{"formula": "cubic CoIrZrHf", "sg": "F-43m, No. 216", "xc": "DFT-PBEsol", "remark": "not the ground state", "N(E) within ~0.2 eV of EF [states/eV per atom]": 0.976, "avg. Fermi velocity vF [10⁵ m/s]": 3.527, "spin polarization P close to the Fermi level [%]": -21.24, "largest local magnetic moment (spin contribution) [μ_B]": 0.991}
{"formula": "trigonal TlAu6La2", "sg": "P-3m1, No. 164", "xc": "DFT-r2SCAN", "calculated density [g/cm³]": 13.31, "mean NN distance [Å]": 2.917, "cell parameter a [Å]": 6.560, "unit-cell parameter c [Å]": 5.567, "average distance from the Tl site to its 6 nearest neighbors [Å]": 2.827}